Calculated properties

Formula; Space group; Method; Result; expt.
Ti6Mo2AlCo3; Cmmm; DFT-r2SCAN; "mass density 6.468 g/cm3; mean nearest-neighbour distance 2.640 Å; lattice constant a 4.371 Å; cell length b 13.13 Å; lattice parameter c 6.111 Å; average distance d_avg from Al to the 8 nearest atoms 2.703 Å"; -
In₃Ga₃P₂As₄; C222; DFT-r2SCAN; "mass density 5.146 g/cm3; mean nearest-neighbour distance 2.477 Å; lattice constant a 5.798 Å; cell length b 17.40 Å; lattice parameter c 5.854 Å; average distance d_avg from As to the 4 nearest atoms 2.540 Å"; -
CuAg2O; C2/m; DFT-r2SCAN; "mass density 8.937 g/cm3; mean nearest-neighbour distance 2.166 Å; lattice constant a 4.938 Å; cell length b 9.302 Å; lattice parameter c 4.822 Å; lattice parameter β (conventional cell) 97.81 °"; -
HgTe; P42/mnm; DFT-PBEsol; "mass density 7.435 g/cm3; mean nearest-neighbour distance 2.794 Å; lattice constant a 7.982 Å; lattice parameter c 4.602 Å; average distance d_avg from Hg to the 4 nearest atoms 2.832 Å"; HgTe (F-43m): density = 8.17 g/cm³
Hf₅ScAu₈; Amm2; DFT-r2SCAN; "mass density 15.74 g/cm3; mean nearest-neighbour distance 2.866 Å; lattice constant a 4.985 Å; cell length b 4.985 Å; lattice parameter c 21.34 Å; average distance d_avg from Sc to the 5 nearest atoms 2.873 Å"; -
KIrTeSe; C2/m; DFT-r2SCAN; "mass density 7.133 g/cm3; mean nearest-neighbour distance 2.764 Å; lattice constant a 14.87 Å; cell length b 4.007 Å; lattice parameter c 6.906 Å; lattice parameter β (conventional cell) 97.83 °"; -
MgY₂ZnCd₃; Cm; DFT-r2SCAN; "mass density 6.201 g/cm3; mean nearest-neighbour distance 2.825 Å; lattice constant a 10.75 Å; cell length b 4.730 Å; lattice parameter c 6.727 Å; lattice parameter β (conventional cell) 108.8 °"; -
In₈SeS₇; R3m; HSE06+D3; "mass density 4.614 g/cm3; mean nearest-neighbour distance 2.526 Å; lattice constant a 7.798 Å; lattice parameter c 25.05 Å; average distance d_avg from S to the 3 nearest atoms 2.520 Å; average distance d_avg from Se to the 3 nearest atoms 2.620 Å"; -